First-principles data

Ru3NiAl6 (0 1 0) [Amm2], d_slab = 4.3 Å
functional: DFT-HSE06
remark: doubtful
density of states within about 0.2 eV of the Fermi energy: 0.470 states/eV per atom